Computed values

In on AlGaN2(0001) | r2SCAN | interface energy 1.10 J/m²
P6422 TaSi2(10-11) on I4/mmm Ca4As2O(101) | r2SCAN+rVV10 | shortest distance across 2.60 Å | interface dipole 2.31 eV
hexagonal MoS₂ (0001) contacted by tetragonal CoPt (101) | r2SCAN+rVV10 with HSE06 band edges (remark: this method failed a lab check: a barrier's change between two metals on one substrate) | electron barrier 0.56 eV | hole barrier 0.89 eV
R32 Ni3Se2(10-11) on Pnma PtSi(100) | r2SCAN+rVV10 | work of separation 1.60 J/m² | shortest distance across 2.17 Å | contact potential -0.56 eV
tetragonal CdSnP₂ (110)/rhombohedral MoS₂ (0001) interface | r2SCAN+rVV10 with HSE06 band edges | valence offset (film less substrate) 0.07 eV | conduction offset (film less substrate) -0.14 eV
P-4m2 AlInAs2(100) [zincblende (110)] on P42/mnm MgF2(110) | r2SCAN+rVV10 with HSE06 band edges | valence offset (film less substrate) 6.23 eV | conduction offset (film less substrate) -2.01 eV
rhombohedral Pt₂Te₃ (0001) with a tetragonal Ta₅Si₃ (211) overlayer | r2SCAN+rVV10 | work of separation 1.40 J/m² | shortest distance across 2.68 Å | contact potential -0.33 eV
BaZrO₃/BaSnO₃ heterojunction grown on BaZrO₃(001) | a dielectric-dependent hybrid with spin–orbit coupling (remark: this method failed a lab check: barrier for electrons) | electron barrier from the first layer into the second -2.613 eV
Pt (001)/delafossite-type PdCoO₂ (011̄2) stack | r2SCAN+rVV10 | work of separation 2.34 J/m² | work of adhesion (at most twice the metal's surface energy) 2.34 J/m² | contact angle 94 degrees | spacing 1.92 Å
Re₃B/Ge (001) Schottky junction | r2SCAN with HSE06 band edges (remark: this method failed its lab check) | electron barrier 0.58 eV | hole barrier 0.07 eV
amorphous Hf0.6Zr0.4O2 on GaN | r2SCAN with hybrid band edges (remark: a learned potential made the glass; this method failed a lab check: barrier for electrons) | electron barrier 1.455 eV
a-SiO₂/mostly crystalline HfO₂ interface with a 75/25 Po/La mixed-oxide layer | r2SCAN with HSE06's opening (remark: a learned potential made the glass) | theoretical slab gap 3.853 eV
Si(111)/TiSi(001) heterointerface with B atoms occupying Si sites, 1.95 x 10^14 cm^-2 | r2SCAN (remark: another sort of site lies lower; the contact is strongly strained; the reference site may not be converged; a lone dopant may differ; an idealized interface; this method failed its lab check) | segregation energy (from the interior of Si) -0.70 eV | segregation energy (from the interior of TiSi) -0.73 eV | partition energy (inside TiSi less inside Si) 0.03 eV
Ge(111)/NiGe(101) heterointerface with Sb atoms occupying Ge sites, 1.79 x 10^14 cm^-2 | HSE06 (remark: the reference site may not be converged; an idealized interface; the same calculation in r2SCAN failed its lab check) | segregation energy (from the interior of Ge) -1.31 eV | segregation energy (from the interior of NiGe) -0.54 eV | partition energy (inside NiGe less inside Ge) -0.77 eV
P63/mmc Ru(0001) on P63/mmc MoTe2(0001) | r2SCAN+rVV10 with HSE06 band edges (remark: this method failed a lab check: a barrier's change between two metals on one substrate) | electron barrier 0.47 eV | hole barrier 0.74 eV
hexagonal ZnS (101̄0) [4H polytype] with a hexagonal Tb (0001) overlayer | r2SCAN+rVV10 (remark: this method failed a lab check: work of separation) | work of separation 2.31 J/m²